Computed values

At the MACE-MPA-0+D3(BJ) (machine-learned potential) level, a freestanding sheet of Ga$_2$SeS (double layer, interlayer rotation 180°, S at the Ga top site) shows an interlayer binding energy of the bilayer of 0.298 J m⁻².